Within MACE-MPA-0 (machine-learned potential), tetragonal IrPdGe4 [P4/mmm] (at the lattice parameters of IrNiGe4) is found to have a softest optical mode frequency at q = 0 (negative if unstable) of 67.87 cm^-1.
Within DFT (PBEsol), hexagonal Pb2CGe [P6_3mc] is found to have an average DOS within approximately ±0.2 eV of the Fermi level of 0.359 states/eV per atom, a Hill-averaged shear modulus G_H of 18.30 GPa, a Young's modulus (Voigt–Reuss–Hill average) of 49.57 GPa, a C11 of 77.80 GPa, a C12 of 44.53 GPa and a C13 of 41.68 GPa.
Within PET-OMat-S (machine-learned potential), tetragonal Cu2InMnSe4 [I-42m] is found to have an enthalpy of formation of -0.38 eV atom⁻¹.
Within DFT (r2SCAN), trigonal In3P2As [P-3m1] is found to have a lattice constant a of 3.920 Å, a c-axis lattice parameter of 9.681 Å, a density ρ of 6.204 g cm⁻³, an average nearest-neighbor distance of 2.758 Å, a distance from phosphorus to the closest atom in its first coordination shell of 2.735 Å and a maximum distance from P to its first-shell neighbors of 2.765 Å.
Sr4Mg4Si3Ge [Pm] was studied in DFT (LDA), where its ΔH_mix relative to SrMgSi (Pnma) and SrMgGe (Pnma) equals -0.006 meV atom⁻¹.
Within SevenNet-0 (machine-learned potential), hexagonal SrCu2 [P6/mmm] (remark: without LO-TO splitting) is found to have a top zone-centre optical mode of 170 cm^-1.
tetragonal Bi2O2Te (bismuth oxytelluride) [I4/mmm] ((110) biaxial strain, ε = +0.8%) was studied in PBEsol+D3, where its average DOS within approximately ±0.2 eV of the Fermi level equals 0.072 states/eV per atom.
Within DFT (r2SCAN), rhombohedral Sr2BiSbO6 [R-3] is found to have a volume of 14.8 A^3/atom.